Computed values

- ScAg₂Al [No. 225]: PET-OMAD-S (machine-learned potential) incompressibility 97 GPa
- fluorite-type SrCl₂: DFT (PBEsol) incompressibility 38 GPa; vs measured: bulk modulus 36.2 GPa
- Ti₂TaNbC₄ [No. 123]: optB88-vdW average volume per atom 11 A^3/atom
- CuAu-type InGaP₂: DFT (PBEsol) polycrystalline transverse sound velocity 2.986 km/s, elastic Debye temperature θ_D 350.1 K